First-principles data

Within HSE06, a near-interface N vacancy complexed with 2 H atoms at Si$_{3}$N$_{4}$/Si(001) (0.3 Å deep in a-Si$_{3}$N$_{4}$, measured from interface 1) (remark: one site in one model; the defect moves or rebonds away from this site; not checked against measurements) is found to have a binding energy (positive if bound) relative to 2 separate atoms of interstitial H 4.3 Å into the amorphous Si3N4 (Fermi level at mid-gap of Si) of 3.02 eV and a binding energy (positive if bound) relative to 2 separate atoms of interstitial H 4.3 Å into the amorphous Si3N4 (Fermi level at the CBM of Si) of 3.19 eV.